## CaCuAl (space group P-62m)
DFT-HSE06 results
N(E) within ~0.2 eV of E_F: 0.412 states/eV per atom

## Ti2Rh (space group I4/mmm), under biaxial strain of -1% in the (100) plane
DFT-r2SCAN results
N(E) within ~0.2 eV of E_F: 0.434 states/eV per atom
average Fermi velocity: 4.315 10⁵ m/s
strain energy E_s: 3.120 meV atom⁻¹
average in-plane normal stress (+ tensile, − compressive): -3.225 GPa

## NiAu (space group P4/nmm), at 8 GPa
DFT-r2SCAN results
N(E) within ~0.2 eV of E_F: 0.704 states/eV per atom
average Fermi velocity: 3.354 10⁵ m/s
spin polarisation in the vicinity of the Fermi level: -61.18 %
largest local spin magnetic moment μ_spin: 0.659 Bohr magnetons

## YScAuAg (space group P4mm)
DFT (LDA) results
N(E) within ~0.2 eV of E_F: 0.755 states/eV per atom
average Fermi velocity: 4.200 10⁵ m/s

## V2GaC MAX phase, under biaxial strain of -1.5% in the (0001) plane
DFT-r2SCAN results
N(E) within ~0.2 eV of E_F: 0.559 states/eV per atom
strain energy E_s: 5.644 meV atom⁻¹
average in-plane normal stress (+ tensile, − compressive): -5.256 GPa

## TaNbRu4Ni2 (space group I4/mmm)
DFT-HSE06 results
N(E) within ~0.2 eV of E_F: 0.527 states/eV per atom

## ZnSiAs2 (space group R3m)
SCAN results
N(E) within ~0.2 eV of E_F: 0.111 states/eV per atom

## Ta3As (space group Pm-3n)
DFT-HSE06 results
N(E) within ~0.2 eV of E_F: 0.320 states/eV per atom
Voigt–Reuss–Hill shear modulus: 98.99 GPa
E_Hill: 255.7 GPa
stiffness matrix element C11: 390.7 GPa
stiffness matrix element C12: 110.9 GPa
stiffness matrix element C44: 78.30 GPa

## YRhAgZn (space group F-43m)
OFR2 results
N(E) within ~0.2 eV of E_F: 0.574 states/eV per atom
average Fermi velocity: 5.500 10⁵ m/s

## 1T-niobium(IV) telluride (space group P-3m1), [11-20] axis strained uniaxially by +2.25%
rVV10 results
N(E) within ~0.2 eV of E_F: 0.734 states/eV per atom
average Fermi velocity: 3.965 10⁵ m/s
strain energy E_s: 3.368 meV atom⁻¹
applied uniaxial stress (σ > 0 for tension): 1.732 GPa

## MnAu2Ga (space group Fm-3m), +2.4% strain along the [110] axis, no transverse cell relaxation
HISS results
N(E) within ~0.2 eV of E_F: 0.247 states/eV per atom
spin polarisation in the vicinity of the Fermi level: -14.30 %
largest local spin magnetic moment μ_spin: 4.599 Bohr magnetons
strain energy E_s: 3.962 meV atom⁻¹
applied uniaxial stress (σ > 0 for tension): 3.083 GPa

## Au2Cu3In (space group P-62m)
DFT-PBEsol results
N(E) within ~0.2 eV of E_F: 0.335 states/eV per atom
direction-averaged ω_p: 7.563 eV
free-carrier plasma energy in the ab plane: 7.224 eV
ħω_p,c: 8.197 eV
mean ρ_0 × λ over crystal directions: 8.926 10⁻¹⁶ Ω m²
ab-plane ρ × λ: 9.466 10⁻¹⁶ Ω m²